HfPtS2Se2 (space group Imm2, no. 44); PBE; V/N 23 A^3/atom
Li2Sr2CTe (space group Pmn21, no. 31); PBEsol; V/N 22 A^3/atom
ordered GaP0.5As0.5 (space group P3m1, no. 156); PBE; V/N 22 A^3/atom
GaTaO4 (space group Pmc21, no. 26); PBE; V/N 13 A^3/atom